Q: What does r2SCAN on r2SCAN+rVV10 geometries give for a substrate-free ZrO<sub>2</sub> film with a thickness of 6 cation layers, cut parallel to the (001) plane of the polar Pca21 crystal ([001] polar axis, fluorine replacing oxygen 2 for 1, 2 O replaced per 27 Å² on each face, face polarity from the unrelaxed cut) (remark: not checked against measurements; the film left that phase as it relaxed, and what it became depends on the search)?
A: The slab excess energy over the bulk crystal and isolated HF and H<sub>2</sub>O at 0 K, divided by the combined area of both faces is -1.590 J/m2, the E − E<sub>ref</sub> (ref.: bulk monoclinic P21/c with isolated HF and H<sub>2</sub>O at 0 K) is -391.6 meV per cation and the vacuum level offset ΔE<sub>vac</sub> (positive polar face minus negative polar face) is 0.00 eV.

Task: estimate the PBEsol + Boltzmann transport with a constant mean free path result for B19 WIr (Pmma, #51) (r2SCAN cell and atomic positions, with c > a > b) (remark: the same calculation in r2SCAN missed its lab check).
Answer: Hall carrier density at 295 K from the absolute value of the average Hall coefficient 4.33 ×10²² cm⁻³ and μ<sub>Hall</sub>/ℓ (T = 295 K, MFP ℓ in nm) 1.92 cm²/Vs

Q: What does r2SCAN on HSE06 geometries give for the gallium-carbon pair (GaSi–CSi) in quartz (silicon(IV) oxide) (P3<sub>2</sub>21, #154) (charge 0, spin 1/2, about C1 symmetry, nucleus: Ga with 4 O at 1.77 to 1.95 Å, part of the defect, 3.55 Å from the atom with the most spin) (remark: the isotropic part lacks core polarization; in a test radical the isotropic part was over 25% off the all-electron value)?
A: The ⁶⁹Ga isotropic hyperfine coupling is 0.19 MHz and the Ga-69 dipolar hyperfine constant A<sub>dip</sub> (A∥ = A<sub>iso</sub> + 2A_dip) is 0.39 MHz.

Task: estimate the ωB97M-V//ωB97X-D3(BJ) result for the gas-phase dissociation WCl6⁺ → WCl5 + Cl⁺ (remark: not checked against measurements).
Answer: dissociation energy at 0 K 4.69 eV

Q: What does r2SCAN-D4/SMD//B3LYP-D4 give for the Si–N bond-breaking reaction of Si(NH<sub>2</sub>)<sub>3</sub>-NH<sub>2</sub> (a cluster representing silicon nitride) with F⁻ and NH<sub>4</sub>⁺ in water (with 3 extra waters treated explicitly, 1 mol L⁻¹ preassembled etchant, via an associative path other than the lowest path identified) (remark: this method missed its lab check; ωB97M-V's Si-N barriers are far below those from measured etch rates)?
A: The ΔG‡(25 °C, largest rise from reactants or any earlier minimum) is 39.8 kJ mol⁻¹.

Task: estimate the PBEsol + Landauer transport result for Ti at the Σ3 (110) twist grain boundary in bcc Mo (substituting for Mo, 1.19 solute atoms per nm²) (remark: the same calculation in r2SCAN missed its lab check on pure metals' clean boundaries; the solute hardly binds there; the solute's site lies off the boundary plane; may not be converged).
Answer: additional specific resistance due to the solute 0.040 fΩ m², resistance–area product (RA) 0.781 fΩ m², mean electron reflection probability 48.3 % and conductance per area from the Landauer formula 0.6187 ×10¹⁵ S/m²

Q: What does PBEsol on r2SCAN geometries give for cobalt diffusion by exchange with a vacancy in titanium(IV) carbide (Fm-3m, #225) (substitutional on the C site, paired with V_C) (remark: not checked against measurements)?
A: The binding energy of the solute–vacancy pair (positive values mean binding) is 0.21 eV.

Task: estimate the r2SCAN+rVV10 result for the Wulff shape of antipolar orthorhombic (Pbca) HfO2 (long axis a, with water at a chemical potential of -1.0 eV from a free molecule's energy at 0 K, built from the faces (001), (010), (011), (100), (201), (210), (211)) (remark: not checked against measurements).
Answer: area share of the (210) faces 0.0 %

Q: What does ωB97M-V/SMD//B3LYP-D4 give for the second transition state in the aqueous cleavage of the Sn-O bond of Sn(CH3)(OH)2-OSn(OH)2CH3 (a cluster model of a tin-oxo resist) by HCl (3 further explicit waters, etchant at 1 mol/L, its parts already together, a path on which the metal first binds the new group; at this point: Sn-O breaks) (remark: the vibrations don't confirm a saddle)?
A: The bond order (Wiberg) of the Sn–O linkage to the departing fragment is 0.04, the IAO net charge q(Sn) of the central atom is 1.72 e and the IAO partial charge of the leaving oxygen atom is -0.87 e.

Q: What does ωB97M-V//ωB97X-D3(BJ) give for the gas-phase dissociative electron attachment e⁻ + Ta(iPr)Cl4 → Ta(iPr)Cl3 + Cl⁻ (remark: not checked against measurements)?
A: The 0 K thermochemical threshold energy is 0.18 eV.

Q: What does PBEsol in Quantum ESPRESSO on r2SCAN+rVV10 geometries give for a capacitor stack at 0 V (film: wurtzite Al<sub>0.67</sub>Sc<sub>0.33</sub>N (0001), both electrodes: W-terminated WN (0001)) (t = 8 cation layers, ordered zigzag chains of minority cations, WN (NiAs type) strained to film, monodomain, abrupt interfaces) (remark: not checked against measurements)?
A: The internal electric field along the film normal (positive along the polarization) is 4.9 MV/cm.

Task: estimate the vdW-DF2 result for H<sub>2</sub>S adsorbed on the bare (10-10) facet of Ru (coverage 1.09 per nm², reacted: split into S (on Ru) and 2 × H (on Ru), 2 S-H bonds opened) (remark: the same calculation in r2SCAN+rVV10 missed its lab check; other products may be lower).
Answer: adsorption energy of the reacted state relative to the gas-phase molecule (negative if exothermic) -2.76 eV

Task: estimate the LAK on r2SCAN geometries result for an In atom (neighbours O at 2.04, 2.14, 2.28, 2.41 and 2.58 Å; H at 1.78 Å; nearest metal In at 3.14 Å; 1.78 Å from the defect) at an O vacancy holding one H (charge -1; as H on metal; the missing O was bonded to 2 In and 1 Zn; nearest metals Zn at 1.4 Å, Ga at 1.5 Å, In at 2.4 Å, Zn at 2.9 Å and Zn at 3.5 Å) in amorphous InGaZnO4 (cooled at 3 K/ps) (remark: such values missed their lab check, which had only other elements; a learned potential made the glass; metals trap two of the electrons, and in HSE06 such forms are almost never as stable as charge +1).
Answer: ¹¹⁵In quadrupolar coupling constant C_Q -325 MHz and asymmetry η<sub>Q</sub> of the quadrupole coupling tensor 0.81

Task: estimate the detailed balance with unit sticking on rev-vdW-DF2 result for N(CH3)3 adsorbed on Al-terminated γ-TiAl(110) (remark: this method missed its lab check on binding energies).
Answer: log10 of the desorption rate constant in s⁻¹ at 200 °C 6.4, log10 of the desorption rate constant in s⁻¹ at 300 °C 8.1 and log10 of the desorption rate constant in s⁻¹ at 400 °C 9.3

Task: estimate the r2SCAN result for β-Ga<sub>2</sub>O<sub>3</sub> (C2/m) with substitutional F_O at a concentration of 1.6×10²¹ cm⁻³ (2.78% of O sites) (periodically repeated neutral dopants, site with 3 Ga neighbors (1 tetrahedrally coordinated), r2SCAN lattice constants of the pristine host, site symmetry m, no SOC) (remark: not checked against measurements; another form is close in energy, and other methods may prefer it).
Answer: M<sub>rms</sub>·V<sub>cell</sub> for dopant scattering of electrons (q = 0.67 Å⁻¹, states 1.21 eV from E<sub>c</sub>) 45 eV Å³

Q: What does rev-vdW-DF2//r2SCAN+rVV10 give for the reaction SiF4(g) → SiF3* + F* (dissociative adsorption; SiF3 goes to the C atom and F to the Si atom) at two bonded surface atoms (bare Si and bare C) on otherwise H-covered 4H-SiC(11-20) (lateral cell area of 1.07 nm²) (remark: r2SCAN+rVV10 missed its lab check on barriers)?
A: The forward reaction barrier from the adsorbed state is 0.19 eV, the ΔE‡ measured from the infinitely separated reactants is -0.09 eV, the activation energy of the reverse reaction is 2.42 eV and the overall reaction barrier, maximum energy rise from any state to a subsequent state is 0.19 eV.